At the rev-vdW-DF2//r2SCAN+rVV10 level, the reaction SiH2Cl2(g) → SiHCl2* + H* (dissociative adsorption) at the two atoms of one dimer (bare Si and bare Si) on bare Si0.75Ge0.25(001)-2×1 surface, epitaxially strained to silicon (−1.0%) (periodic surface cell, 2.36 nm²) (remark: not checked against measurements; one random arrangement of the alloy) shows an adsorption energy before reaction (negative if bound) of -0.37 eV and a reaction energy (from the separated reactants to the product) of -2.19 eV.